DFT results

| compound | space group | method | formation energy [eV per atom] |
|---|---|---|---|
| KSrVO4 | Pnma, #62 | r2SCAN meta-GGA | -2.9 |
| PbSnO3 | Imma, #74 | r2SCAN meta-GGA | -1.6 |
| CaTh4N4 | P2/m, #10 | r2SCAN meta-GGA | -1.4 |
| Bi2GeI2 | R-3m, #166 | HSE06+D3 | -0.1 |